* CuTe2Zn(11-20) slab (No. 156), 8.3 Å slab: DFT (r2SCAN) DOS within ~0.2 eV of EF 0.471 states/eV per atom
* AgAu8Pd2(100) slab (No. 12), 14.0 Å slab: DFT (r2SCAN) (remark: doubtful) DOS within ~0.2 eV of EF 0.332 states/eV per atom
* RuNi4Al5 (P4/mmm), (110) surface, 4.1 Å film: DFT (PBEsol) DOS within ~0.2 eV of EF 0.657 states/eV per atom
* CoFeRh2(100) slab (No. 119), 5.5 Å slab: DFT (r2SCAN) DOS within ~0.2 eV of EF 0.953 states/eV per atom, spin polarisation near the Fermi level -37.52 %, maximum atom-resolved spin moment 3.289 μ_B
* CY2, (10-11)-oriented slab, about 9 Å thick, with scandium in place of the outermost yttrium: WC DOS within ~0.2 eV of EF 0.983 states/eV per atom
* Y3RuAl3Sn2 (P-62m), (10-10) surface, 12.4 Å film: DFT (PBEsol) DOS within ~0.2 eV of EF 0.579 states/eV per atom
* Ca3Ge2In3Rh, (10-10)-oriented slab, thickness ≈ 13 Å, indices referred to the ordered cell, Sr substituted for the outermost Ca: DFT (PBEsol) DOS within ~0.2 eV of EF 0.658 states/eV per atom
* Sc4Pd2CuIn (R-3m): DFT (PBEsol) DOS within ~0.2 eV of EF 0.635 states/eV per atom, GH 36.68 GPa, Hill-averaged Young's modulus 98.49 GPa, stiffness matrix element C11 157.2 GPa, stiffness matrix element C12 87.65 GPa, stiffness matrix element C13 69.51 GPa
* NiAgCu2 (R3m): DFT (PBEsol) DOS within ~0.2 eV of EF 0.557 states/eV per atom, GH 51.71 GPa, Hill-averaged Young's modulus 140.3 GPa, stiffness matrix element C11 258.0 GPa, stiffness matrix element C12 132.8 GPa, stiffness matrix element C13 105.5 GPa
* Fe (Fm-3m), (111) surface, 7.9 Å film: DFT (PBEsol) DOS within ~0.2 eV of EF 1.409 states/eV per atom, spin polarisation near the Fermi level 9.20 %
* Al6Ir5(001) slab (No. 71), 19.0 Å slab: SOGGA DOS within ~0.2 eV of EF 0.293 states/eV per atom
* NRhTi2(11-20) slab (No. 166), 7.3 Å slab: DFT (r2SCAN) DOS within ~0.2 eV of EF 0.813 states/eV per atom
* NbVSb4 (Cm), (010) surface, 5.4 Å film: DFT (r2SCAN) DOS within ~0.2 eV of EF 0.702 states/eV per atom
* CoNb5(010) slab (No. 65), 13.3 Å slab: DFT (r2SCAN) DOS within ~0.2 eV of EF 1.027 states/eV per atom
* B6MgSc2, (10-10)-oriented slab, t_film ≈ 14 Å, surface ∥ parent {11-20}_hex, Zr replacing the outermost Sc: DFT-LDA DOS within ~0.2 eV of EF 0.310 states/eV per atom
* KO5RuSr2(010) slab (No. 71), 6.1 Å slab: DFT (PBEsol) (remark: not the ground state) DOS within ~0.2 eV of EF 0.453 states/eV per atom, spin polarisation near the Fermi level 20.04 %, maximum atom-resolved spin moment 1.219 μ_B